Simulation summary

Q: What does PBEsol+DMFT give for RhAgP2O8 in C2/m (biaxially strained by +3% in the (001) plane, cell otherwise fixed)?
A: The largest long-lived d-shell local moment in the paramagnetic state is 0.064 μB, the maximum short-time (τ = 0) d-shell moment is 1.088 μB and the mass enhancement factor is 1.024.

Q: What does PBEsol+DMFT give for intermetallic Fe3Co2 in P-3m1 (ε_biax = -1.5% in the (0001) plane)?
A: The largest long-lived d-shell local moment in the paramagnetic state is 2.305 μB and the maximum short-time (τ = 0) d-shell moment is 2.606 μB.

Q: What does PBEsol+DMFT give for chromium selenide (Cr3Se4) in P-1 (ε_biax = -1.5% in the (001) plane)?
A: The largest long-lived d-shell local moment in the paramagnetic state is 3.332 μB and the maximum short-time (τ = 0) d-shell moment is 3.567 μB.

Q: What does PBEsol+DMFT give for RuPt3Al4 in P4/mmm?
A: The largest long-lived d-shell local moment in the paramagnetic state is 0.049 μB, the maximum short-time (τ = 0) d-shell moment is 1.357 μB and the mass enhancement factor is 1.035.

Q: What does PBEsol+DMFT give for cobalt silicide (Co5Si) in Cmmm?
A: The largest long-lived d-shell local moment in the paramagnetic state is 0.487 μB, the maximum short-time (τ = 0) d-shell moment is 1.513 μB and the mass enhancement factor is 1.782.

Q: What does PBEsol+DMFT give for manganese cobalt phosphide (MnCoP) in P-62m?
A: The largest long-lived d-shell local moment in the paramagnetic state is 2.583 μB and the maximum short-time (τ = 0) d-shell moment is 2.993 μB.

Task: estimate the PBEsol+DMFT result for Cr2Co8In5Ga in I4/mmm.
Answer: largest long-lived d-shell local moment in the paramagnetic state 2.338 μB and maximum short-time (τ = 0) d-shell moment 2.958 μB

Task: estimate the PBEsol+DMFT result for zirconium iron boride (ZrFe2B4) in Immm (in the TaFe2B4 lattice).
Answer: largest long-lived d-shell local moment in the paramagnetic state 0.717 μB, maximum short-time (τ = 0) d-shell moment 1.837 μB and mass enhancement factor 1.948